Simulation summary

- Ba3La2MoO9 in P-3m1: r2SCAN meta-GGA calculated band gap 2.41 eV
- monoclinic ZrInCuS3 in P21/m, no. 11: HSE06 hybrid DFT calculated band gap 1.19 eV
- yttrium scandium gallium garnet (Ga3Sc2Y3O12): r2SCAN meta-GGA calculated band gap 4.38 eV
- monoclinic NbCoSrO5 in C2/c, no. 15: HSE06 hybrid DFT calculated band gap 2.82 eV